Simulation summary

inverse perovskite Ca3SnO was studied in SOGGA, where its enthalpy of formation equals -1.67 eV per atom.
LaScAg2Cd2P4 (P3m1) (2/2 superlattice) was studied in HSE06, where its enthalpy of formation equals -0.70 eV per atom.
Fe2TiSi (Fm-3m) was studied in HSE06, where its enthalpy of formation equals -0.32 eV per atom.
Within revTPSS, Zr2Rh intermetallic (I4/mmm) (remark: doubtful: it includes the strain energy of another functional's geometry) is found to have an enthalpy of formation of -0.55 eV per atom.
Within r2SCAN+rVV10, Pd6AlIn (R-3m) (2 + 2 superlattice) (remark: doubtful: it includes the strain energy of another functional's geometry) is found to have an enthalpy of formation of -0.53 eV per atom.
Within HSE06+D3(BJ), Zr2Sn2S5Se2Te (P3m1) (4/4 superlattice) (remark: doubtful: it includes the strain energy of another functional's geometry) is found to have an enthalpy of formation of -1.05 eV per atom.
Y2PdAg intermetallic (Fm-3m) was studied in HSE06 (remark: doubtful: it includes the strain energy of another functional's geometry), where its enthalpy of formation equals -0.68 eV per atom.
PtAuAg2 intermetallic (R-3m) (1/1 superlattice) was studied in MS2, where its enthalpy of formation equals -0.04 eV per atom.
Y2AlSn2 (Immm) was studied in MS0 (remark: doubtful: it includes the strain energy of another functional's geometry), where its enthalpy of formation equals -0.69 eV per atom.
Within LDA, OsRuAl4 intermetallic (Pmc21) (1/1 superlattice) (remark: doubtful: it includes the strain energy of another functional's geometry) is found to have an enthalpy of formation of -0.51 eV per atom.
TiRh4ZnCdAl (P4/mmm) (1/1 superlattice) was studied in PET-MAD-S 1.6 (machine-learned potential), where its enthalpy of formation equals -0.72 eV per atom.
Within PBEsol, orthorhombic Ga2Se3 (Imm2) is found to have an enthalpy of formation of -0.55 eV per atom. In experiments on Ga2Se3 (phase not stated), the formation enthalpy is -405.85 kJ/mol (298 K).